- VLi<sub>6</sub>SbO<sub>8</sub> [P2, no. 3]: PBEsol energy of mixing from Li3VO4 and Li3SbO4 in the P2/c structure 7.684 meV/atom